tetragonal CrHfC₂ in No. 141 by GGA-PBEsol -> DOS within ~0.4 eV of EF 0.644 states/eV per atom, near-EF spin polarization 49.68 %, largest on-site spin moment 1.504 μB, MAE (positive for easy axis) -0.007 meV per atom, MAE per unit volume (positive for easy-axis anisotropy) -0.100 MJ/m³, local orbital moment on the most magnetic species -0.001 μB